First-principles data

* orthorhombic Ag2TiTe3 in Cmc21, orthorhombic: r2SCAN (remark: doubtful: the gap is so narrow that the bands may be inverted) hole mass (harmonic mean over directions) 0.395 m_e
* rhombohedral Ga4Al3NP6 in R3m, rhombohedral: EV93 hole mass (harmonic mean over directions) 0.347 m_e
* CdF2 in Pnma, +3% biaxial strain in the (010) plane, other dimensions held: BLYP (remark: doubtful) hole mass (harmonic mean over directions) 7.944 m_e
* triclinic BaSrCaPbSe4 in P-1, triclinic, P-1 order: PBEsol (remark: doubtful: it relaxed to a cell whose proportions differ from the given one's by over 8%) hole mass (harmonic mean over directions) 0.601 m_e, energy relative to the P2/m order -11.61 meV/atom
* InGaS3 in P61, -1% biaxial strain in the (0001) plane: r2SCAN (remark: doubtful: two programs disagree under PBEsol) hole mass (harmonic mean over directions) 6.204 m_e
* rhombohedral In2GaB2N5 in R3m, rhombohedral: PBEsol hole mass (harmonic mean over directions) 0.365 m_e
* rhombohedral Ga2B2P3Sb in R3m, rhombohedral, +4.5% biaxial strain in the (0001) plane: LAK hole mass (harmonic mean over directions) 0.225 m_e
* monoclinic C6H2Cl2O4 in P21/c, monoclinic, at 1.5 GPa: PBEsol+D3(BJ) hole mass (harmonic mean over directions) 1.858 m_e
* triclinic C4H12F4O2Se2Sn2 in P-1, triclinic, at 1 GPa: PBEsol+D3(BJ) hole mass (harmonic mean over directions) 2.086 m_e
* orthorhombic PbCd4S3Se2 in Imm2, orthorhombic: r2SCAN+rVV10 hole mass (harmonic mean over directions) 1.494 m_e
* triclinic silver dimolybdate, -2% biaxial strain in the (100) plane: PBEsol (remark: doubtful) hole mass (harmonic mean over directions) 1.525 m_e
* LaLuO3 in P3m1: r2SCAN hole mass (harmonic mean over directions) 1.234 m_e, shear modulus (Hill average) 34.37 GPa, Young's modulus (Hill average) 95.11 GPa, elastic constant C11 231.6 GPa, elastic constant C12 158.3 GPa
* cubic Ba2CrNbO6 in Fm-3m, cubic: r2SCAN+rVV10 (remark: not the ground state; doubtful) hole mass (harmonic mean over directions) 2.886 m_e
* tetragonal Ti2Pt2InSb in I-42d, tetragonal, -1.2% biaxial strain in the (001) plane: PBEsol hole mass (harmonic mean over directions) 0.810 m_e, energy relative to the unstrained cell 3.576 meV/atom, mean in-plane stress, positive in tension -2.376 GPa
* SnHg4SeTe4 in Imm2: optB88-vdW hole mass (harmonic mean over directions) 1.621 m_e
* rhombohedral rubidium lead iodide in R-3c, rhombohedral: PBEsol hole mass (harmonic mean over directions) 0.224 m_e